DFT results

MoF<sub>3</sub> (molybdenum trifluoride) (space group P6<sub>3</sub>/mcm) was studied in r2SCAN+U, where its theoretical density equals 4.06 g cm⁻³ and its decomposition energy (negative if stable) equals 201 meV atom⁻¹. Experiment gives MoF3 (R-3c) a density of 4.64 g/cm³. BiMn7O12 (space group Cm) was studied in r2SCAN+U, where its theoretical density equals 6.21 g cm⁻³, its decomposition energy (negative if stable) equals 32 meV atom⁻¹ and its total DOS at the Fermi energy equals 0.14 per eV per atom. K<sub>3</sub>SbS<sub>4</sub> (potassium thioantimonate) (space group I-43m) was studied in DFT-HSE06, where its calculated band-gap energy equals 3.36 eV. Within DFT-HSE06, CsTlF4 (space group P4/mmm) is found to have a calculated minimum direct band gap of 5.46 eV. Within PBEsol+DMFT at 1200 K, paramagnetic, LuTiO<sub>3</sub> perovskite (double counting: following, kelvin: 1200) is found to have a calculated paramagnetic-phase band gap from dynamical mean-field theory of 0.5 eV, a largest screened local moment along one axis from paramagnetic DMFT of 0.9 Bohr magnetons and a largest single-axis instantaneous local moment from dynamical mean-field theory of 1.33 Bohr magnetons. Within DFT-r2SCAN, Li2YScO4 (space group P2/c) is found to have a calculated minimum direct band gap of 4.90 eV. Within DFT-r2SCAN, NaTl<sub>3</sub>Se<sub>4</sub> (space group P4/mcc) is found to have a theoretical density of 7.09 g cm⁻³, a decomposition energy (negative if stable) of 13 meV atom⁻¹ and an atomisation energy per atom of 2.70 eV/atom. YMgFe<sub>3</sub>Co (space group R3m) was studied in DFT-r2SCAN, where its formation energy equals 0.01 eV/atom.